{"compound": "monoclinic Y2ZnSn", "space_group": "P21/m, no. 11", "system": "(001) facet, d_slab = 7.9 Å", "method": "r2SCAN+rVV10", "electron work function [eV]": 2.7}